DFT results

1. cadmium selenide (CdSe) [Fm-3m], biaxially strained by +1% in the (001) plane: HSE06 (remark: doubtful) calculated minimum vertical band gap 1.881 eV [measured: unstrained CdSe (P63mc): band gap = 1.74 eV (300 K)]